Computed values

Mo5Ti (P2/m), (100)-oriented surface, film thickness 10.9 Å
functional: PBE
WF: 3.86 eV

MnP-type nickel monosilicide (Pnma), (001)-oriented surface, film thickness 5.6 Å
functional: PBE
WF: 4.34 eV
experiment: NiSi (Pnma): work function = 4.82 eV